Computed values

Within DFT-HSE06, the (111) surface of Mg2RuH6 in Fm-3m (15.2 Å film) is found to have an electron affinity of 1.67 eV.

The (110) surface plane of monoclinic Ba3Pd2Ge4 in #12 (4.0 Å thick) was studied in HSE12s, where its electron affinity equals 2.48 eV.